We ran r²SCAN on Al10Si2O19 in Pm and found that its frequency of the lowest Γ-point optical mode is 70 cm-1 and its highest Γ-point phonon frequency without LO–TO splitting is 1239 cm-1.